crystal  symmetry  method  density of states within about 0.4 eV of the Fermi level [states/eV per atom]
SbAsTe$_3$  C2/m, no. 12  rVV10  0.181